When an O atom (neighbours In at 2.11 Å (which has 5 O), In at 2.14 Å (6 O), In at 2.18 Å (5 O); 3.76 Å from the defect) at an O vacancy with one H 2.5 Å away (charge -1; as H on metal; the missing O was bonded to 3 In; the metals nearest to the vacant site are In at 1.7 Å, In at 2.0 Å, In at 2.5 Å, In at 3.3 Å and In at 4.0 Å) in non-crystalline In2O3 is calculated with r2SCAN ΔSCF (remark: not checked against measurements; a learned potential made the glass; it may ionize in a larger cell; metals trap two of the electrons, and in HSE06 such forms are almost never as stable as charge +1; without the cell's charged background, about 0.2 eV higher per unit of positive charge), the O 1s XPS binding energy shift vs. the mean over O atoms in the defect-free film is -0.49 eV. When the O-H pair (O(i)–H(i)) in polar orthorhombic HfO2 (Pca21) (charge -1, at a 3-fold site of O, C1 symmetry, local vibrational mode: the highest of 3, mainly a stretch of O-H) is calculated with DFT (r2SCAN) (remark: rough, as the stretch pulls hard on its neighbours), the harmonic frequency shift on replacing the defect's hydrogen with deuterium is -893.2 cm⁻¹, the ν(H)/ν(D) (harmonic, H → D at the defect) is 1.375 and the Δω_harm (¹⁶O → ¹⁸O at the defect O) is -10.3 cm⁻¹. We ran LAK ΔSCF on r2SCAN geometries on an In atom (with a share of the trapped electrons; neighbours O at 2.14, 2.16, 2.21 and 2.62 Å; nearest metal Zn at 2.65 Å; 3.39 Å from the defect) at interstitial H (charge -1; as a hydroxyl; nearest metals Zn at 2.4 Å, Zn at 2.6 Å, In at 2.7 Å, In at 2.8 Å and In at 2.8 Å) in a-InZnO (In:Zn = 2:1) (remark: not checked against measurements; a learned potential made the glass; it may ionize in a larger cell; metals trap two of the electrons, and in HSE06 such forms are almost never as stable as charge +1; without the cell's charged background, about 0.2 eV higher per unit of positive charge) and found that its In 3d XPS binding energy shift vs. the mean over In atoms in the defect-free film is -0.49 eV. When N on C's site next to a vacancy of C in 4H-SiC (P63mc) (on the hexagonal site of C and the quasi-cubic site of C, net spin 1 μB at charge +2 and 0 μB at charge +1) is calculated with DD-r2SCAN + one-dimensional multiphonon theory with HSE06 coupling (remark: a lower electronic state was found; the pair isn't bound at some charges; such values missed their lab check badly, and real capture can be far faster), the hole capture cross-section σp at room temperature via direct multiphonon emission, defect charge q = +1 before capture is 8.4e-20 cm². We ran DFT (r2SCAN) on cleavage fracture on a (10-10) plane decorated with Si_Ta substitutional defects in TaN (P-6m2) (WC-type lattice, Si density 2.95 nm⁻² or 1 in 4 primitive plane cells, charge-neutral cell, cut between atomic layers 1.70 Å apart, exposing N on one side and Ta on the other) (remark: r2SCAN probably overstates the clean faces' magnetism) and found that its decohesion energy without relaxation at a separation of 0.25 Å beyond the equilibrium interplanar spacing is 0.582 J/m², its decohesion energy without relaxation at a separation of 0.45 Å beyond the equilibrium interplanar spacing is 1.442 J/m², its decohesion energy without relaxation at a separation of 0.65 Å beyond the equilibrium interplanar spacing is 2.307 J/m², its decohesion energy without relaxation at a separation of 0.9 Å beyond the equilibrium interplanar spacing is 3.218 J/m², its decohesion energy without relaxation at a separation of 1.4 Å beyond the equilibrium interplanar spacing is 4.321 J/m² and its decohesion energy without relaxation at a separation of 2.2 Å beyond the equilibrium interplanar spacing is 4.836 J/m². We ran rev-vdW-DF2 on W substituting for one Ta atom at a depth of 1.2 Å in Si-terminated TaSi2(10-12) and found that its shortest d(W–Ta) is 3.07 Å. When the surface reaction NiCl2* → NiCl* + Cl* on nickel-terminated δ-Ni2Si(100) (axes b < a < c) precovered with 9.6 oxygen atoms/nm² (surface cell area 1.05 nm²) is calculated with optB88-vdW//rev-vdW-DF2 (remark: the same calculation in rev-vdW-DF2 missed its lab check on clean surfaces' barriers; the layer has a lower arrangement that the search missed; the barrier may be too high, as the path starts above the reactants' lowest state; the surface itself rearranges; the layer rearranges into a higher form than its reference, and a lower one may exist; may include a further rebuilding of the surface; the saddle is mainly another motion than the bond's breaking), the transition-state energy relative to the gas-phase reactant is -2.88 eV and the transition-state energy relative to that on the clean surface, both referenced to the gas phase is 0.67 eV. We ran harmonic transition-state theory on RPBE//rev-vdW-DF2 on the reaction Sc(Me-amd)Cp2* → Sc(Me-amd)(Cp)* + (Cp)* on Al/Sc-terminated Al3Sc(111) (Me-amd: N,N'-dimethylacetamidinate) (remark: no saddle, as the path falls straight to the products; the reactant is unbound in this method, so this means little) and found that its base-10 logarithm of the forward reaction rate constant in s⁻¹ at 200 °C is -1.4, its base-10 logarithm of the forward reaction rate constant in s⁻¹ at 300 °C is 0.7 and its base-10 logarithm of the forward reaction rate constant in s⁻¹ at 400 °C is 2.1.